non-crystalline InGaZnO4 formed by cooling at 270 kelvin per picosecond, O atom (neighbours Ga at 1.83 Å (which has 4 O), Ga at 1.87 Å (4 O), In at 2.16 Å (5 O); 2.41 Å from the defect) at an O vacancy (charge +2; the missing O was bonded to 3 In and 1 Ga; nearest metals In at 2.2 Å, In at 2.3 Å, Ga at 2.3 Å, In at 2.7 Å and In at 3.4 Å) / r2SCAN with half a core hole (remark: such values missed their lab check; a learned potential made the glass; the structure isn't a minimum in HSE06) / O K-edge NEXAFS onset shift referenced to the same atom without the defect: 0.08 eV / change in oxygen K-edge X-ray absorption centroid energy from that of the same atom without the defect: -0.15 eV
non-crystalline In–Ga–Zn oxide with [In]:[Ga]:[Zn] = 1:1:4, O atom (of a hydroxyl; neighbours Ga at 1.99 Å (which has 5 O), Zn at 2.01 Å (4 O), Zn at 2.18 Å (5 O); H at 0.979 Å; 0.98 Å from the defect) at interstitial H (charge +1; as a hydroxyl; nearest metals Zn at 2.4 Å, Ga at 2.5 Å, Zn at 2.7 Å, Zn at 2.7 Å and Zn at 2.7 Å) / r2SCAN with half a core hole (remark: such values missed their lab check; a learned potential made the glass; includes a lasting rearrangement of the glass) / O K-edge NEXAFS onset shift referenced to the same atom without the defect: 1.84 eV / change in oxygen K-edge X-ray absorption centroid energy from that of the same atom without the defect: 1.57 eV
non-crystalline In–Ga–Zn oxide with [In]:[Ga]:[Zn] = 5:1:3, O atom (of a hydroxyl; neighbours Zn at 2.01 Å (which has 4 O), In at 2.17 Å (5 O), In at 2.30 Å (6 O); H at 1.002 Å; 1.0 Å from the defect) at interstitial H (charge +1; as a hydroxyl; nearest metals Zn at 2.2 Å, Ga at 2.5 Å, In at 2.7 Å, In at 2.7 Å and In at 2.7 Å) / r2SCAN with a full core hole (remark: such values missed their lab check; a learned potential made the glass; the structure isn't a minimum in HSE06) / O K-edge NEXAFS onset shift referenced to the same atom without the defect: 2.13 eV / change in oxygen K-edge X-ray absorption centroid energy from that of the same atom without the defect: 0.83 eV
non-crystalline In–Ga–Zn oxide with [In]:[Ga]:[Zn] = 1:3:6, O atom (of those within 4 Å) whose 1s level changes most at an O vacancy (charge +2) / r2SCAN with half a core hole (remark: such values missed their lab check; a learned potential made the glass; some sites aren't minima in HSE06; some sites include a lasting rearrangement of the glass) / O K-edge XAS onset shift vs. the same atom without the defect (mean of the 3 sites with 2 Ga and 1 Zn nearest neighbors): -0.16 eV / shift of the onset of the O K-edge absorption (relative to the same atom without the defect, mean over the 3 sites where it's bonded to 1 In, 1 Ga and 1 Zn): -0.13 eV / shift of the onset of the O K-edge absorption (relative to the same atom without the defect, mean over the 4 sites where it's bonded to 1 In, 1 Ga and 2 Zn): -0.08 eV / defect-induced shift of the O K-edge XANES centroid for the same atom (mean of 17 sites): -0.03 eV / O K-edge absorption centroid shift relative to the same atom without the defect, minimum over 17 sites: -0.49 eV / change in centroid energy of an atom's O K-edge absorption on introducing the defect, highest of 17 sites: 0.38 eV
a-Ga2O3, O atom (neighbours Ga at 1.82 Å (which has 4 O), Ga at 1.89 Å (4 O), Ga at 2.11 Å (5 O); 2.31 Å from the defect) at an O vacancy (charge +2; the missing O was bonded to 4 Ga; nearest metals Ga at 2.1 Å, Ga at 2.2 Å, Ga at 2.3 Å, Ga at 2.4 Å and Ga at 3.3 Å) / r2SCAN with a full core hole (remark: such values missed their lab check; a learned potential made the glass) / O K-edge NEXAFS onset shift referenced to the same atom without the defect: 0.09 eV / change in oxygen K-edge X-ray absorption centroid energy from that of the same atom without the defect: -0.51 eV
amorphous In-Ga-Zn oxide (In:Ga:Zn = 1:1:2), O atom (neighbours Ga at 1.89 Å (which has 4 O), Zn at 1.97 Å (4 O), Zn at 2.01 Å (4 O), Zn at 2.04 Å (4 O); 2.21 Å from the defect) at an O vacancy (charge +2; the missing O was bonded to 2 Ga and 1 Zn; nearest metals Ga at 1.7 Å, Zn at 1.9 Å, Ga at 1.9 Å, Zn at 3.3 Å and In at 3.3 Å) / LAK with a full core hole on r2SCAN geometries (remark: such values missed their lab check; a learned potential made the glass; the structure isn't a minimum in HSE06; includes a lasting rearrangement of the glass) / O K-edge NEXAFS onset shift referenced to the same atom without the defect: 0.98 eV / change in oxygen K-edge X-ray absorption centroid energy from that of the same atom without the defect: -0.04 eV
non-crystalline In–Ga–Zn oxide with [In]:[Ga]:[Zn] = 4:2:3, O atom (neighbours Zn at 1.94 Å (which has 4 O), Ga at 2.06 Å (5 O), Zn at 2.12 Å (5 O), In at 2.30 Å (5 O); 3.25 Å from the defect) at an O vacancy (charge 0; the missing O was bonded to 3 In and 1 Zn; nearest metals In at 1.8 Å, Zn at 1.8 Å, In at 2.5 Å, In at 3.1 Å and Zn at 3.6 Å) / r2SCAN with half a core hole (remark: such values missed their lab check; a learned potential made the glass) / O K-edge NEXAFS onset shift referenced to the same atom without the defect: 0.04 eV / change in oxygen K-edge X-ray absorption centroid energy from that of the same atom without the defect: -0.08 eV
non-crystalline In–Ga–Zn oxide with [In]:[Ga]:[Zn] = 5:1:6, O atom (neighbours Zn at 1.91 Å (which has 4 O), In at 2.15 Å (5 O), In at 2.35 Å (6 O), In at 2.43 Å (6 O); 2.79 Å from the defect) at an O vacancy (charge +2; the missing O was bonded to 2 In and 2 Zn; nearest metals Zn at 1.9 Å, In at 2.2 Å, In at 2.3 Å, Zn at 2.6 Å and Ga at 3.2 Å) / r2SCAN with half a core hole (remark: such values missed their lab check; a learned potential made the glass) / O K-edge NEXAFS onset shift referenced to the same atom without the defect: -0.57 eV / change in oxygen K-edge X-ray absorption centroid energy from that of the same atom without the defect: -0.21 eV
non-crystalline In–Ga–Zn oxide with [In]:[Ga]:[Zn] = 2:1:2, hydroxyl's O at interstitial H (charge +1) / LAK with a full core hole on r2SCAN geometries (remark: such values missed their lab check; a learned potential made the glass; some sites aren't minima in HSE06; some sites include a lasting rearrangement of the glass) / site-averaged O K-edge onset shift ΔE_onset (14 sites, relative to the same atom in the defect-free cell): 1.80 eV / defect-induced shift of the O K-edge XAS onset for the same atom (lowest of 14 sites): 1.26 eV / change in onset energy of an atom's O K-edge absorption on introducing the defect, highest of 14 sites: 2.65 eV / variability (1 SD) of the O K-edge absorption threshold shift across 14 sites: 0.44 eV / O K-edge XAS onset shift vs. the same atom without the defect (mean of the 3 sites with 2 In and 1 Zn nearest neighbors): 1.94 eV / O K-edge XAS onset shift vs. the same atom without the defect (mean of the 3 sites with 1 In and 1 Zn nearest neighbors): 1.51 eV
amorphous In-Ga oxide (In:Ga = 1:1), O atom (of a hydroxyl; neighbours Ga at 2.04 Å (which has 5 O), In at 2.09 Å (6 O); H at 0.982 Å; 0.98 Å from the defect) at interstitial H (charge +1; as a hydroxyl; nearest metals In at 2.7 Å, Ga at 2.7 Å, In at 2.7 Å, Ga at 2.8 Å and In at 2.9 Å) / LAK with a full core hole on r2SCAN geometries (remark: such values missed their lab check; a learned potential made the glass; includes a lasting rearrangement of the glass) / O K-edge NEXAFS onset shift referenced to the same atom without the defect: 1.27 eV / change in oxygen K-edge X-ray absorption centroid energy from that of the same atom without the defect: 0.99 eV
a-In2O3, O atom (neighbours In at 2.08 Å (which has 5 O), In at 2.09 Å (6 O), In at 2.21 Å (5 O); 3.61 Å from the defect) at an O vacancy (charge 0; the missing O was bonded to 3 In; nearest metals In at 1.9 Å, In at 2.4 Å, In at 3.1 Å, In at 3.7 Å and In at 3.8 Å) / LAK with a full core hole on r2SCAN geometries (remark: such values missed their lab check; a learned potential made the glass; the structure isn't a minimum in HSE06; it may ionize in a larger cell; includes a lasting rearrangement of the glass) / O K-edge NEXAFS onset shift referenced to the same atom without the defect: 0.11 eV / change in oxygen K-edge X-ray absorption centroid energy from that of the same atom without the defect: 0.18 eV
amorphous In-Ga-Zn oxide (In:Ga:Zn = 4:1:1), O atom (of a hydroxyl; neighbours In at 2.12 Å (which has 5 O), In at 2.21 Å (6 O), Zn at 2.36 Å (5 O); H at 0.984 Å; 0.98 Å from the defect) at interstitial H (charge +1; as a hydroxyl; nearest metals Ga at 2.5 Å, In at 2.5 Å, In at 2.5 Å, Zn at 2.7 Å and In at 3.3 Å) / r2SCAN with a full core hole (remark: such values missed their lab check; a learned potential made the glass) / O K-edge NEXAFS onset shift referenced to the same atom without the defect: 1.93 eV / change in oxygen K-edge X-ray absorption centroid energy from that of the same atom without the defect: 0.93 eV